* amorphous SiO₂ with 4.1×10¹⁴ OH/cm², reaction O-[C5H13O2Si]* + Ru(EtCp)2 → O-Ru(EtCp)* + [C5H13O2Si]EtCp (Ru(EtCp)2 = bis(ethylcyclopentadienyl)ruthenium) at a full inhibitor layer of trimethoxy(propyl)silane (bound by Si(nPr)(OMe)3 + H* → SiC5H13O2* + CH4O; 2.8 per nm²), less one molecule per cell,, supercell area 1.45 nm², p_gas = 10 Pa: transition-state theory on rev-vdW-DF2//r2SCAN+rVV10 (remark: not checked against measurements; from a constrained structure, not a true saddle; one patch of a glass that a learned potential made; the final products' energy is unknown; the slab has a lower form; with estimated vibrations) log10 of the net rate per site in s⁻¹ at 150 °C, ignoring competing reactions -56.8, log10 of the net rate per site in s⁻¹ at 250 °C, ignoring competing reactions -46.6, log10 of the net rate per site in s⁻¹ at 350 °C, ignoring competing reactions -39.6
* LaPdIn₂ [No. 63], r2SCAN-optimized geometry with lattice parameters a < c < b: LAK + Boltzmann transport with a constant mean free path (remark: not checked against measurements) orbital magnetoresistance with the field perpendicular to the current (three-axis average, field × mean free path = 100 T nm) 1.6 %, orbital magnetoresistance with the field perpendicular to the current (three-axis average, field × mean free path = 1000 T nm) 39 %, ordinary (orbital) longitudinal magnetoresistance averaged over three axes at a field–mean-free-path product of 100 T nm 0.76 %, ordinary (orbital) longitudinal magnetoresistance averaged over three axes at a field–mean-free-path product of 1000 T nm 17 %
* PdSi [No. 62], Pd-rich by 0.2 at.%: r2SCAN + dilute-defect thermodynamics (remark: this method missed its lab check on diffusion in compounds; a lower path may exist) Arrhenius activation energy of Db for the Si antisite-vacancy pair at 300 °C, including defect formation and migration 5.77 eV, total effective activation energy along b for diffusion by vacancy pairs (divacancies) at 300 °C, formation plus migration 2.35 eV
* interstitial O in amorphous Ga-Zn oxide (Ga:Zn = 1:5), at a site where it rests at charge 0 as a peroxide ion, with O bonded to Ga at 1.94 Å, Zn at 2.05 Å, Zn at 2.23 Å, and O bonded to Zn at 1.97 Å, Zn at 2.14 Å: DD-PBE0 (remark: a learned potential made the glass; not checked against measurements, and a related check on crystals missed; a single hole may be bound too weakly; one site in one model; a lower form of another sort isn't counted) effective U parameter (correlation energy) -0.62 eV